Computed values

r2SCAN run on GeNb₂O₆ (R3m) finished: mean Bader atomic volume of germanium = 20.0 Å3, mean Bader atomic volume of niobium = 9.2 Å3, mean Bader atomic volume of oxygen = 14.0 Å3
r2SCAN+rVV10 run on C₅H₅N₆NaO (P2₁/c) finished: mean Bader atomic volume of sodium = 8.9 Å3, mean Bader atomic volume of carbon = 8.6 Å3, mean Bader atomic volume of oxygen = 20.6 Å3, mean Bader atomic volume of nitrogen = 14.1 Å3, mean Bader atomic volume of hydrogen = 4.5 Å3
r2SCAN+rVV10 run on CrTeCl (P3m1) finished: mean Bader atomic volume of chromium = 11.4 Å3, mean Bader atomic volume of tellurium = 34.4 Å3, mean Bader atomic volume of chlorine = 27.5 Å3
r2SCAN run on Sc₂Mg₂AuCd₃ (P-4m2) finished: mean Bader atomic volume of scandium = 12.4 Å3, mean Bader atomic volume of magnesium = 6.5 Å3, mean Bader atomic volume of gold = 33.5 Å3, mean Bader atomic volume of cadmium = 29.8 Å3